Calculated properties

| crystal | symmetry | system | method | result |
|---|---|---|---|---|
| Tl2Zn3Se4 | P-4m2 | - | r²SCAN+rVV10 | ΔEf -0.66 eV atom⁻¹ |
| (NH4)2C2O4·H2O | P21212 | - | r2SCAN | ΔEf -0.84 eV atom⁻¹ |
| Tl2Nb4O11 | C2/m | - | r²SCAN+rVV10 | ΔEf -2.57 eV atom⁻¹ |
| delafossite AuAlO2 | R-3m | - | r2SCAN | G 77.7 GPa; modulus of elasticity 206 GPa |
| BaLa2O4 | Fd-3m | - | HSE06 | calculated direct gap Eg^dir 4.86 eV; calculated electronic band gap Eg with SOC included 4.82 eV; density ρ 5.56 g cm⁻³; ΔE vs. competing phases -2 meV/atom |
| MgPtTe | F-43m | (110) surface | r2SCAN | E_vac − EF 3.98 eV |
| K4MnNb2Te8 | P-1 | - | r²SCAN+rVV10 | ΔEf -0.77 eV atom⁻¹ |
| GeTeO4 | P21/m | - | HSE06 | volume 16.0 Å^3/atom |